{"formula": "ZrSn₃S₂Se₆", "sg": "P3m1", "xc": "DFT-LDA", "calculated direct band gap [eV]": 0.732}